| Compound | Symmetry | Theory | net spin moment [Bohr magnetons per atom] |
|---|---|---|---|
| Al₄GaAs₅ | I-4, tetragonal | r²SCAN+rVV10 | 0.00 |
| RuV₂Si | P4₁22, tetragonal | r2SCAN | 0.00 |
| pyrite-type silica | - | r²SCAN0 | 0.00 |
| AlC2N | R3m | HSE06 | 0.00 |